Compound, Symmetry, Functional, V/N [Å^3/atom]
sodium calcium yttrium chloride (NaCaYCl6), #146, r2SCAN+rVV10, 27.6
sodium barium vanadium nitride (Na2BaV4N8), #99, r2SCAN, 14.7